When S3 Zr1 (space group P2_1/m) is calculated with HSE06+D3, the highest phonon at Γ with LO-TO splitting is 557 cm⁻¹. When 413 MAX phase AlTi4N3 is calculated with PBE+D3 (remark: the same as without the splitting, since it is a metal in PBE+D3), the highest phonon at Γ with LO-TO splitting is 625 cm⁻¹. We ran DFT-PBE on Li1 O8 V3 (space group P2_1/m) and found that its highest phonon at Γ with LO-TO splitting is 1028 cm⁻¹. When Ti2InC (space group P63/mmc) is calculated with rVV10 (remark: the same as without the splitting, since it is a metal in rVV10), the highest phonon at Γ with LO-TO splitting is 610 cm⁻¹. Experimentally, CdF2 (Fm-3m) has a zone-centre LO phonon of 404 cm⁻¹ (fluorite, 298 K). When fluorite CdF2 (space group Fm-3m) is calculated with r2SCANh, the highest phonon at Γ with LO-TO splitting is 394 cm⁻¹ and the LO phonon at Γ is 394 cm⁻¹. As measured, PbSe (Fm-3m) has a zone-centre LO phonon of 133 cm⁻¹ (NaCl type, 300 K). When rocksalt PbSe is calculated with r2SCAN+rVV10, the highest phonon at Γ with LO-TO splitting is 148 cm⁻¹ and the LO phonon at Γ is 148 cm⁻¹. When Br3 Cr1 (space group R-3) is calculated with HSE06+D3 (remark: D3 may have made this false), the highest phonon at Γ with LO-TO splitting is 328 cm⁻¹. We ran DFT-PBE on Ta4AlC3 (space group P63/mmc) (remark: the same as without the splitting, since it is a metal in PBE) and found that its highest phonon at Γ with LO-TO splitting is 671 cm⁻¹.